Calculated properties

Calculations on the terbium nickel silicide TbNiSi2 (space group Cmcm, No. 63) with DFT (r2SCAN) (remark: 4f levels left out) yield a calculated electronic band gap of 0.00 eV.